DFT results

Task: estimate the WC result for Fe3Al (space group Fm-3m) (+2% biaxial strain in the (111) plane, other dimensions held).
Answer: calculated bandgap energy 0.0 eV
As measured, unstrained Fe3Al (Fm-3m) has a band gap of 0 eV (metallic, no gap).

Q: What does PBE0 give for Ga4Al4P5As3 (space group No. 25) (external pressure of 8 GPa)?
A: The calculated bandgap energy is 2.6 eV.

Task: estimate the PBEsol+DMFT result for RuPdNi2B2 (space group No. 42) (under biaxial strain of -2.4% in the (010) plane).
Answer: calculated bandgap energy 0.0 eV

Task: estimate the HSE06 result for Sn2Zn2SeTe3 (space group No. 156).
Answer: calculated bandgap energy 1.0 eV

Task: estimate the HSE06 result for Sr4Pd8Bi3Sb (space group No. 42) ((010) plane strained biaxially by +3%, remaining dimensions unchanged).
Answer: calculated bandgap energy 0.0 eV

Q: What does HSE06 give for Pb4MgS3Se2 (space group No. 107) ([100], [001] shear strain component = +3%) (remark: doubtful: the cells may differ in a second way, such as a distortion that only some of them made, so their differences needn't come from the stated change)?
A: The calculated bandgap energy is 1.1 eV.

Task: estimate the PBEsol+D3(BJ)+U result for CsLaS2 (space group P63/mmc).
Answer: calculated bandgap energy 2.4 eV

Task: estimate the HSE06 result for AgCuIn2S4 (space group No. 1).
Answer: calculated bandgap energy 0.6 eV

Q: What does r²SCAN give for Ir2CoAl4 (space group No. 123) (lattice fixed to that of Cu2CoAl4)?
A: The calculated bandgap energy is 0.0 eV.

Task: estimate the HSE06 result for InAl5As3Bi3 (space group No. 156).
Answer: calculated bandgap energy 0.2 eV

Task: estimate the HSE06 result for AlB2-type ZrB2 (space group P6/mmm) (+1% uniaxial strain along [0001]).
Answer: calculated bandgap energy 0.0 eV

Q: What does HSE06 give for CdPbTe2 (space group P4/mmm)?
A: The calculated bandgap energy is 0.0 eV.

Q: What does HSE06 give for NaBaOH (space group No. 129)?
A: The calculated bandgap energy is 3.2 eV.

Task: estimate the LDA result for TaSn (space group No. 194).
Answer: calculated bandgap energy 0.0 eV

Task: estimate the vdW-DF result for PdHF6 (space group C2/m).
Answer: calculated bandgap energy 0.0 eV

Task: estimate the HSE06 result for UPd2Si2 (space group I4/mmm) (+3.6% biaxial strain in the (001) plane).
Answer: calculated bandgap energy 0.0 eV
Experiment gives unstrained UPd2Si2 (ThCr2Si2 type, I4/mmm) a band gap of 0 eV (a metal, no gap).

Task: estimate the HSE06 result for Li2CdTe2 (space group No. 11) (external pressure of 1 GPa).
Answer: calculated bandgap energy 1.5 eV

Q: What does HISS give for Pd3PtNi6 (space group No. 8) (ordered Cm structure with 41% unlike-atom pairs)?
A: The calculated bandgap energy is 0.0 eV.

Task: estimate the BLYP result for C4H12I4N2 (space group No. 2) (external pressure of 6 GPa).
Answer: calculated bandgap energy 1.7 eV

Q: What does GW (G0W0 from HSE06) give for PbZrO3 (space group Amm2) (+3% shear strain between [100] and [010])?
A: The calculated bandgap energy is 4.0 eV.

Task: estimate the MN15-L result for alpha-LiNbWO6.
Answer: calculated bandgap energy 3.2 eV

Task: estimate the optB88-vdW result for InF3 (space group No. 167).
Answer: calculated bandgap energy 3.9 eV
As measured, it has a band gap of 8.2 eV.

Task: estimate the HSE06 result for Sc3RuIr2Al3 (space group No. 189) (-3.6% strain applied along the [0001] axis).
Answer: calculated bandgap energy 0.0 eV

Q: What does PBEsol give for Mn2FeGa (space group No. 216) (remark: doubtful)?
A: The calculated bandgap energy is 0.0 eV.

Q: What does r²SCAN give for Mg3IrO6 (space group No. 148)?
A: The calculated bandgap energy is 0.0 eV.

Q: What does r²SCAN give for CdZnTiSe4 (space group No. 82)?
A: The calculated bandgap energy is 1.5 eV.

Task: estimate the r²SCAN result for SrYLuF8 (space group No. 5).
Answer: calculated bandgap energy 7.5 eV

Q: What does HSE06 give for scheelite-type SrMoO4 (external pressure of 16 GPa)?
A: The calculated bandgap energy is 5.4 eV.

Task: estimate the HSE06 result for Li4Ba2SrCaP4 (space group No. 12).
Answer: calculated bandgap energy 1.6 eV

Q: What does HSE06 give for Hf2ZrO (space group No. 9) (under biaxial strain of +1% in the (001) plane)?
A: The calculated bandgap energy is 0.0 eV.

Q: What does EV93 give for TiAg (space group No. 221)?
A: The calculated bandgap energy is 0.0 eV.

Q: What does HSE06 give for Ni2AgCu5 (space group No. 12) (under biaxial strain of -2% in the (010) plane)?
A: The calculated bandgap energy is 0.0 eV.